First-principles data

a Ga dangling bond (backed by two As and one O) near the interface of Al2O3 on cation-terminated In0.5Ga0.5As(001), 0.5 Å into the In0.5Ga0.5As from interface 1, the upper cation-terminated (001) face of In0.5Ga0.5As against Al2O3, total charge 0, reaction: among the atoms of Ga• + NH3, a step that breaks N-H and forms Ga-H and Al-O
functional: r²SCAN+rVV10 + transition-state theory with a kT/h prefactor
remark: one path at one site in one model; a more direct path may be much lower; not checked against measurements
log10(k_forward [s⁻¹]), ZPE included, at 125 °C: -4.5
log10(k_forward [s⁻¹]), ZPE included, at 400 °C: 2.8

the reaction SiH2I2* → SiHI2* + H* on Si-terminated tetragonal MoSi2(112) precovered with 9.7 CO per nm², 1.24 nm² cell
functional: rev-vdW-DF2
remark: this method missed its lab check on clean surfaces' barriers; the layer has a lower arrangement that the search missed; the surface itself rearranges; counts from the reactant's rearranged layer; the top may be too high, as its layer is in a higher form than the reactant's; may include a further rebuilding of the surface; the clean surface was searched harder than the layer; it binds differently on the clean surface
ΔΔE_TS (covered − clean, each vs. gas phase): 3.50 eV